Simulation summary

rhombohedral Al₂NP [No. 160] by PET-OMat-S+D3(BJ) (machine-learned potential) => lowest ω_opt(Γ) (< 0 if imaginary) 160.3 1/cm
trigonal Al₂Co [No. 164] by RPBE => lowest ω_opt(Γ) (< 0 if imaginary) 59.94 1/cm
hexagonal TiMoN₂ [No. 174] by PET-OMat-S (machine-learned potential) => lowest ω_opt(Γ) (< 0 if imaginary) 201.0 1/cm
trigonal Co₂PdSi₆ [No. 164] by MACE-MPA-0 (machine-learned potential) => lowest ω_opt(Γ) (< 0 if imaginary) 66.80 1/cm